When Hf_Al in Fe3Al (#225) (on 1 of 8 sublattice sites) is calculated with optB86b-vdW (remark: doubtful: it includes the strain energy of another functional's geometry), the substitutional energy is 0.7 eV.

When TaNiP (Pnma) is calculated with TM, the density of states within about 0.4 eV of the Fermi energy is 0.338 states/eV per atom.

When neutral V_Zn (site 1 of 6) in CdZn3O4 (#6) (32-atom supercell, referenced to the pure elements) is calculated with HSE06 (remark: doubtful: it includes the strain energy of another functional's geometry), the formation enthalpy is 6.8 eV.

When the (100) surface of CeOBiS2 (P4/nmm) (4.0 Å film) is calculated with PBEsol (remark: doubtful), the density of states within about 0.2 eV of the Fermi energy is 1.210 states/eV per atom.

When a neutral Ta vacancy in TaNi (P4/mmm) (32-atom cell) is calculated with PBEsol, the density of states within about 0.4 eV of the Fermi energy is 0.942 states/eV per atom.

Experimentally, bulk LaRhP (I41md) has a band gap of 0 eV (a metal, no gap). We ran optB88-vdW on the (110) surface of LaRhP (I41md) (7.2 Å film) and found that its calculated band gap Eg is 0.0 eV.

When a (10-10)-oriented Cd5ZnSe6 surface (#157) (6.4 Å thick layer) is calculated with PBEsol, the valence band maximum below the vacuum level is 5.8 eV.

We ran r2SCAN+rVV10 on SrNi2Ge2 (#139) and found that its ΔHf is -0.5 eV per atom.

We ran WC on La6AgAuO12 (#12) (remark: doubtful: it includes the strain energy of another functional's geometry) and found that its ΔHf is -2.9 eV per atom.

When Ba8Sr6Ir (#148) is calculated with PBEsol, the elastic tensor component C33 is 25.44 GPa, the elastic tensor component C44 is 5.66 GPa, the polycrystalline Poisson's ratio ν (Hill average) is 0.249, the polycrystalline longitudinal elastic wave velocity vl is 2.302 km s⁻¹, the polycrystalline shear wave velocity is 1.330 km s⁻¹ and the θD^el is 116.8 K.

We ran HSE06 on Pb3CdSeTe3 (#38) and found that its calculated band gap Eg is 0.5 eV.

When neutral V_Te in CsCrTe2 (#166) (28-atom supercell, referenced to the pure elements) is calculated with HSE06 (remark: doubtful: it includes the strain energy of another functional's geometry), the formation enthalpy is 1.8 eV.

When a neutral Sn-on-Ca antisite (next to 2 In, 3 Ir and 8 Sn) in Ca2Ir2InSn3 (Cm) (32-atom cell) is calculated with r2SCAN, the density of states within about 0.4 eV of the Fermi energy is 0.355 states/eV per atom.

We ran HSEsol on neutral Ni_Fe (next to 2 Co, 4 Fe, 5 Ni and 1 Pd) in Fe6Co2PdNi3 (#10) (24 atoms/cell) and found that its density of states within about 0.4 eV of the Fermi energy is 0.377 states/eV per atom, its spin polarisation in the vicinity of the Fermi level is -48.32 %, its total spin magnetic moment of the cell is 46.53 Bohr magnetons and its largest single-site spin moment (m_max) is 3.319 Bohr magnetons.

We ran HISS+SOC on a (11-20)-oriented MgCd2SSe2 surface (#156) (3.9 Å thick layer) and found that its calculated band gap Eg is 3.3 eV.

We ran HSE06 on InGa2Sb3 (#36) and found that its a is 4.421 Å, its b lattice parameter is 23.00 Å, its unit-cell edge length c is 7.285 Å, its mass density is 5.556 g/cm3, its ⟨dNN⟩ is 2.684 Å and its min. internuclear distance is 2.653 Å.